4H-SiC (space group P6_3mc), Cl_{C}–As_{Si} center, 4H polytype, charge -1, spin 1/2, on the hexagonal site of C and the hexagonal site of Si, about C1 symmetry, nucleus: Cl with 2 Si at 2.12 to 2.40 Å, part of the defect, 2.4 Å from the atom with the most spin by PBEsol on HSE06 geometries -> eQV_zz/h for ³⁵Cl -22.3 MHz, Voronoi atomic spin population ρ 0.018 electrons